Calculated properties

Calculations on CrNiCo₄Al₂ in No. 166 with HSE06 yield a density of states within about 0.2 eV of the Fermi level of 0.300 states/eV per atom, a spin polarisation near the Fermi level of 25.58 % and a largest spin moment on one atom of 3.227 μB.